Task: estimate the LDA result for LaAsTe3 [P2_1/m] (+1.5% [100] uniaxial strain).
Answer: strain energy 2.199 meV/atom and uniaxial stress (+ tensile, − compressive) 1.543 GPa

Task: estimate the LDA result for Ge2N2O [Cmc2_1] (+3% (001) biaxial strain).
Answer: strain energy 14.61 meV/atom and mean in-plane normal stress in the tension-positive convention 5.980 GPa

Q: What does r2SCAN give for ordered W0.5Mo0.5N [Imm2] (+1% [100] uniaxial strain)?
A: The strain energy is 1.617 meV/atom and the uniaxial stress (+ tensile, − compressive) is 5.005 GPa.

Q: What does PET-OMat-S+D3(BJ) (machine-learned potential) give for Al8Se5S3 [Pm] (+0.8% biaxial strain in the (001) plane)?
A: The strain energy is 1.079 meV/atom and the mean in-plane normal stress in the tension-positive convention is 0.906 GPa.

Q: What does r2SCAN+D3(BJ) give for rock-salt LiCl [Fm-3m] (-1% biaxial strain in the (001) plane)?
A: The strain energy is 1.019 meV/atom and the mean in-plane normal stress in the tension-positive convention is -0.880 GPa.

Q: What does EAM (force field) give for CoFeNi2 [P4mm] (+2% [001] uniaxial strain)?
A: The strain energy is 1.005 meV/atom and the uniaxial stress (+ tensile, − compressive) is 1.616 GPa.

Task: estimate the GFN1-xTB (tight binding) result for orthorhombic nickel monosilicide [Pnma] (sheared by +3.38% between the [100] and [010] axes) (remark: doubtful: it relaxed to a cell whose proportions differ from the given one's by over 8%).
Answer: strain energy 1.746 meV/atom and shear stress τ 1.247 GPa

Q: What does PW91 give for tetragonal BaTiO3 [P4mm] (+1.6% biaxial strain in the (100) plane) (remark: doubtful: it includes the strain energy of another functional's geometry)?
A: The strain energy is -8.072 meV/atom.

Task: estimate the PET-MAD-S 1.6+D3(BJ) (machine-learned potential) result for trigonal elemental selenium (-0.8% (0001) biaxial strain) (remark: doubtful: it relaxed to a cell whose proportions differ from the given one's by over 8%).
Answer: strain energy 0.141 meV/atom and mean in-plane normal stress in the tension-positive convention -0.123 GPa

Q: What does PBEsol give for ordered In0.25Ga0.75N [Cm] (+1.5% (100) biaxial strain)?
A: The strain energy is 6.007 meV/atom and the mean in-plane normal stress in the tension-positive convention is 5.067 GPa.

Q: What does rigid-ion Morse (force field) give for Mg3Mn4O7 [Immm] (-2.4% (100) biaxial strain)?
A: The strain energy is 11.05 meV/atom and the mean in-plane normal stress in the tension-positive convention is -7.345 GPa.

Task: estimate the PET-MAD-S 1.6 (machine-learned potential) result for lithium nitrate (LiNO3) [R-3c] (+1% strain along [11-20], no Poisson relaxation).
Answer: strain energy 0.326 meV/atom and uniaxial stress (+ tensile, − compressive) 1.042 GPa